Crystal  Symmetry  Theory  Mean separation ⟨d⟩ between mercury and its 5 closest neighbors [angstrom]
Y2Au2Hg3  C2/m  r²SCAN  2.969